a Ru (10-15) GB with S segregated to interstice 2, O to the expanded substitutional site and C to the compressed substitutional site was studied in PET-MAD (a learned potential), where its segregation energy per defect equals -0.603 eV, its boundary energy equals 0.796 J/m² and its excess volume equals 1.14 Å.
Within PET-MAD (a learned potential), a Σ5 (100) twist grain boundary in Cu (structure 2) with a vacancy at the tight site in a 3-fold supercell is found to have a segregation energy per defect of -0.201 eV, a boundary energy of 1.21 J/m² and an excess volume of 0.485 Å.
Within PET-MAD (a learned potential), a Σ17(223) grain boundary in Cu with Si in hole 1 and Si in hole 2 and H for its roomy atom is found to have a segregation energy per defect of 0.164 eV, a boundary energy of 1.01 J/m² and an excess volume of 1.23 Å.
Within PET-MAD (a learned potential), a Ru (10-15) grain boundary with S at interstitial site 2, substitutional C at the loose site and substitutional S at the tight site is found to have a segregation energy per defect of -0.683 eV, a boundary energy of 0.683 J/m² and an excess volume of 1.47 Å.